Calculated properties

* Ba2SrV2O8 (R-3m): OFR2 (remark: doubtful: the cell and its end members may not have kept one structure) ΔH$_{mix}$ relative to Ba$_3$V$_2$O$_8$ (R$\bar{3}$m) and Sr$_3$V$_2$O$_8$ (R$\bar{3}$m) 15.41 meV per atom